Calculated properties

Task: estimate the r²SCAN+rVV10 result for Li2Si6O13 (Cc).
Answer: volume 14 Å³ per atom